Computed values

[DD-PBE0 on HSE06 geometries] theta-Al2O3 (C2/m), interstitial H, charge 0, spin 1/2, about Cs symmetry, nucleus: Al with 6 O at 1.83 to 2.01 Å, 4.29 Å from the atom with the most spin (remark: this charge is never the stable one; the isotropic part lacks core polarization): isotropic component of the aluminum-27 hyperfine interaction = 17.3 MHz, b(²⁷Al) = (A_∥ − A_iso)/2 = 1.40 MHz